Computed values

Calculations on CrB-type NbB (Cmcm) (+3% shear strain between [001] and [010]) with DFT (PBEsol) yield a lowest optical phonon at the zone centre (negative if imaginary) of 227.6 cm⁻¹.
With SCAN0, we obtain for zircon-type hafnium(IV) silicate (+3% biaxial strain in the (001) plane) a calculated smallest direct gap of 8.182 eV.
Calculations on Zn5S3Te2 (R3m) with HSE06 hybrid DFT yield a calculated band gap of 1.19 eV.
Calculations on indium(II) sulfide (F-43m) with MS-B86bl (remark: doubtful: it includes the strain energy of another functional's geometry) yield an energy relative to the R-3m structure of 340.1 meV/atom.
Calculations on La2CuZn (R3m) with vdW-DF yield a lowest optical phonon at the zone centre (negative if imaginary) of 93.30 cm⁻¹.
Calculations on γ-indium(II) selenide (R3m) (-0.8% uniaxial strain along [11-20]) with SevenNet-l3i5+D3(BJ) (machine-learned potential) yield an energy relative to the unstrained cell of 0.272 meV/atom and a uniaxial stress, positive in tension of -0.367 GPa.
With TM, we obtain for the Hf-Pt-Zn compound HfPtZn2 (F-43m) a volume of 15.5 Å³ per atom.
With AM05, we obtain for the Ti-Cu-Ru-Zn compound Ti6Cu2RuZn3 (Cmmm) a density of states within about 0.4 eV of the Fermi level of 0.893 states/eV per atom.
With HSE06 hybrid DFT, we obtain for the Dy-Sc compound DySc4 (I4/mmm) a calculated band gap of 0.00 eV.
Calculations on CsNaCrCl6 (P312) with r²SCAN+rVV10 yield a largest spin moment on one atom of 2.262 μB.
Calculations on the Mg-Ir-Cu compound Mg4IrCu (I422) (at 5 GPa) with HISS yield a volume of 17.0 Å³ per atom.
With PET-OMat-S (machine-learned potential), we obtain for Hf3ZrV4Ge4 (I4mm) an energy of formation of -0.63 eV per atom.
With HSE06 hybrid DFT, we obtain for MgZn2S3 (P63mc) an energy of formation of -1.13 eV per atom.
Calculations on Ti4GaC2P (P-6m2) with PET-OMat-S (machine-learned potential) yield a lowest optical phonon at the zone centre (negative if imaginary) of 103.7 cm⁻¹.
Calculations on lanthanum fluoroselenide (P-6m2) with DFT (PBEsol) (remark: doubtful) yield a static permittivity of 17.5.
Calculations on copper germanium sulphide (Imm2) (+1.2% uniaxial strain along [001]) with HSE06 hybrid DFT yield a volume of 18.7 Å³ per atom.
With DFT (PBEsol), we obtain for PbZn4Te2Se3 (Cm) (on the lattice of PbCd4Te2Se3) a lowest optical phonon at the zone centre (negative if imaginary) of 35.35 cm⁻¹, a mean electronic relative permittivity of 8.934 and a long-wavelength refractive index (mean over directions) of 2.989.
Calculations on VIrPb (F-43m) with r2SCAN meta-GGA yield a density of 12.80 g/cm³, a mean distance to the nearest neighbour of 2.667 Å, a lattice constant a of 6.160 Å and a mean distance from the Pb site to its 4 nearest neighbours of 2.667 Å.
With PBEsol+D3, we obtain for MgZn3Se4 (magnesium zinc selenide) (P-43m) a volume of 22.6 Å³ per atom.
Calculations on LuBrI2 (P2_1/m) (-0.75% biaxial strain in the (010) plane) with rVV10 yield a volume of 35.8 Å³ per atom.
Calculations on MgHgCdS3 (Imm2) with HISS+SOC yield a calculated smallest direct gap of 2.431 eV.
Calculations on the Y-Ag-In compound Y3Ag2In (P4/mmm) with LAK yield a density of states within about 0.4 eV of the Fermi level of 0.683 states/eV per atom.
With DFT (PBEsol), we obtain for Au3TaTe4 (P-43m) a hole mass (harmonic mean over directions) of 0.281 m_e, a shear modulus (Hill average) of 16.91 GPa, a Young's modulus (Hill average) of 42.70 GPa, an elastic constant C11 of 54.82 GPa and an elastic constant C12 of 17.55 GPa.
With DFT (PBEsol), we obtain for Ca3MnC4 (calcium manganese carbide) (C2/m) a net moment of 0.24 μB per atom.